DFT results

Formula  System  Method  net charge of the adsorbed species by Bader partitioning [e]  ΔWF on adsorption [eV]
aniline on the clean Ru(0001) surface  non-dissociative adsorption, θ = 0.99 nm⁻²  r2SCAN+rVV10  -0.29  -1.56